La₂PSe (101̄4) in R3̄m, #166; DFT (r2SCAN); work function φ: 2.55 eV
PbSeO4 in P21/c; HSE06, with r²SCAN's spin-orbit correction; calculated photodiode band gap: 4.77 eV
HgMg₃O₄ (111̄) in Cm, #8; DFT (r2SCAN); surface energy γ: 1.07 J/m2
In₂Bi₄S₉ (0001) in P3̄c1, #165; r²SCAN+rVV10; surface energy γ: 0.37 J/m2